| crystal | symmetry | system | functional | remark | result |
|---|---|---|---|---|---|
| monoclinic HfO₂ | - | C dopant on an O site (CO), O site, CN = 3 (Hf), d_avg = 2.08 Å, M = 1 μB (q = +5), 0 μB (q = +4) | r2SCAN | it has rearranged away from the named sites; one charge is never the lowest (negative U); the host also self-traps holes; such energies were too low in their lab check | vertical optical transition energy for hole ionization at q = +5 3.47 eV |
| β-Si₃N₄ | P6₃/m | Sb dopant on a N site (SbN), N site with Si coordination number 3 and average bond distance 1.74 Å, supercell moment 1 μB for charge -1, 0 μB for charge -2, metastable atomic arrangement for charge -2 | HISS | it has rearranged away from the named sites; one charge is never the lowest (negative U); such values missed their lab check | vertical optical transition energy for electron ionization at q = -2 3.14 eV; vertical optical emission energy, defect to valence band, charge -2 before capture 3.48 eV |